Simulation summary

rev-vdW-DF2//r²SCAN+rVV10 predicts that the reaction Si3H8(g) → SiH(SiH3)2* + H* (dissociative adsorption) at the two atoms of one dimer (bare Ge and bare Ge) on otherwise Cl-covered Ge(001)-2×1 (2.56 nm² cell) (remark: r2SCAN+rVV10 missed its lab check on barriers) has an activation barrier from the adsorbed state of 0.64 eV, an ETS − E(separated reactants) of -0.18 eV, a reverse barrier of 1.27 eV and an energetic span δE, max(Ej − Ei) with state j after state i of 0.64 eV.
r²SCAN+rVV10 gives the reaction NH3(g) + CH3* → NH2* + CH4(g) (exchange with a surface group; the molecule's H atom bonds to the surface group's C atom, and the rest of the molecule stays on the surface) at a surface Ga atom on otherwise clean GaN(10-10), one In in the nearest like top site (not bonded to the site) (H on an adjacent N, 1.32 nm² surface cell) (remark: not checked against measurements; a higher saddle may lie on the way; the barrier may be largely the molecule's release from another site; the saddle may be that of another motion) an activation barrier from the adsorbed state of 1.56 eV, an ETS − E(separated reactants) of -0.10 eV and a reverse barrier from an intermediate of 1.42 eV.